First-principles data

[PBE+D3(BJ)] carobbiite (KF), ε_[001] = -2%, uniaxial: strain energy = 1.731 meV atom⁻¹, σ_uniaxial (tensile > 0) = -1.507 GPa
[PBE+D3(BJ)] trigonal In₃GaSe₄ in P3m1, uniaxial [1-100] strain of +2%, laterally clamped: strain energy = 2.295 meV atom⁻¹, σ_uniaxial (tensile > 0) = 1.312 GPa
[r2SCAN+rVV10] rhombohedral In₂PAs in R3m, biaxially strained by +2.4% in the (0001) plane (remark: doubtful: it includes the strain energy of another functional's geometry): strain energy = 26.75 meV atom⁻¹
[RPBE] orthorhombic Ba₂Sn in Pnma, ε_[001] = +3%, uniaxial: strain energy = 3.640 meV atom⁻¹, σ_uniaxial (tensile > 0) = 0.837 GPa
[rev-vdW-DF2] monoclinic Ge₄S₂SeTe in Pm, biaxially strained by -2% in the (001) plane (remark: doubtful): strain energy = 6.616 meV atom⁻¹
[CHGNet 0.3.0 (machine-learned potential)] monoclinic In₂V₂O₃S₃ in C2, biaxially strained by -0.8% in the (001) plane: strain energy = 0.578 meV atom⁻¹, mean in-plane stress σ_∥ (positive = tensile) = -0.671 GPa
[PBEsol] CuCo2O2S2 in Imma, +1% uniaxial strain along [001], other dimensions held: strain energy = 0.660 meV atom⁻¹, σ_uniaxial (tensile > 0) = 2.040 GPa
[PBE] SiO2 in P6222, +1.5% biaxial strain in the (10-10) plane, other dimensions held: strain energy = 5.912 meV atom⁻¹, mean in-plane stress σ_∥ (positive = tensile) = 4.387 GPa